| Crystal | Symmetry | Theory | E_form [eV atom⁻¹] |
|---|---|---|---|
| CsZr3CoAs2S2 | R-3m | r²SCAN | -1.35 |
| copper(I) hexafluoroantimonate | Fm-3m | r²SCAN | -2.18 |
| Y-Ni-In compound YNi4In | Cmmm | r²SCAN | -0.31 |
| CsNb5W4Si18N36 | P-6 | PBEsol | -1.13 |
| AlIrV2O8 | C2/m | r2SCAN+U | -2.22 |
| BaCa2Mg6N6 (barium calcium magnesium nitride) | P-31m | r²SCAN | -0.86 |
| Sr4GeN4 | C2/c | r2SCANh | -0.75 |
| Sc5N4 (scandium nitride) | R-3m | r²SCAN | -1.94 |
| Ba3(O2)4 | I4/mmm | r²SCAN | -1.67 |
| Ta-Nb-Cu-Al compound TaNbCu2Al2 | Amm2 | r²SCAN | -0.31 |
| HgHfO3 (mercury hafnium oxide) | Pnma | PBEsol | -2.18 |
| Pa(OH)5·H2O | Cm | r2SCAN+rVV10 | -1.72 |
| PdIn32Sn8S31 (palladium indium tin sulfide) | R3 | HSEsol | -0.58 |
| indium germanate | P21/c | r2SCAN+rVV10 | -1.88 |
| ThPa3C4 (thorium protactinium carbide) | P4/mmm | r2SCAN+rVV10 | -0.50 |
| MoSeS | P-3m1 | r2SCAN+rVV10 | -0.87 |